HSE06 on r²SCAN geometries run on amorphous InGaZnO4 (cooled at 3 K/ps), Zn atom (bonded to 4 O; 3.73 Å from the defect) at an O vacancy holding one H (charge +1; as H on metal; the missing O was bonded to 2 Ga and 1 Zn; nearest metals Ga at 1.8 Å, Ga at 2.0 Å, Zn at 2.7 Å, Zn at 2.9 Å and Zn at 3.2 Å) (remark: such values missed their lab check; a learned potential made the glass) finished: nuclear quadrupole coupling constant C_Q of ⁶⁷Zn = -22.9 MHz